With PBEsol, we obtain for HfTi3Al2C2 [P3m1] an elastic constant C33 of 272.9 GPa, an elastic constant C44 of 112.2 GPa, a Poisson's ratio (Hill average) of 0.182, a longitudinal speed of sound in a polycrystal of 7.156 km/s, a transverse speed of sound in a polycrystal of 4.463 km/s and an elastic Debye temperature of 602.9 K.